Calculated properties

According to r²SCAN+rVV10, TiSnGe₂Se₆ [R3, No. 146] has a total magnetic moment per atom of 0.00 Bohr magnetons per atom.
According to r2SCAN, Ga₂AlV₃O₁₂ [P1̄, No. 2] has a total magnetic moment per atom of 0.00 Bohr magnetons per atom.
At the r²SCAN+rVV10 level, SrPtPH [P2₁3, No. 198] shows a total magnetic moment per atom of 0.00 Bohr magnetons per atom.
According to r²SCAN+D4, Zr₂CI₂ [R3̄m, No. 166] has a total magnetic moment per atom of 0.00 Bohr magnetons per atom.
According to r²SCAN+rVV10, TaMn₂ [P6₃/mmc, No. 194] has a total magnetic moment per atom of 0.00 Bohr magnetons per atom.
According to r²SCAN+rVV10, monoclinic dysprosium oxide (remark: 4f moments left out) has a total magnetic moment per atom of 0.00 Bohr magnetons per atom.
At the r2SCAN level, Mn₂GaGe₂N₅ [C222, No. 21] shows a total magnetic moment per atom of 0.00 Bohr magnetons per atom.
According to r2SCAN, Ca3InO4 [Pm-3m] has a total magnetic moment per atom of 0.00 Bohr magnetons per atom.
According to r2SCAN, Ti₆PtPb [P4̄m2, No. 115] (remark: the magnetic order is undecided) has a total magnetic moment per atom of 0.05 Bohr magnetons per atom.
According to r2SCAN, Sn₂As₅ [P1̄, No. 2] has a total magnetic moment per atom of 0.00 Bohr magnetons per atom.
At the r2SCAN level, ordered PdAlGe₀.₅Si₀.₅ [Pnma, No. 62] shows a total magnetic moment per atom of 0.00 Bohr magnetons per atom.
According to r2SCAN, Y4GaSe3 [Cmcm] has a total magnetic moment per atom of 0.00 Bohr magnetons per atom.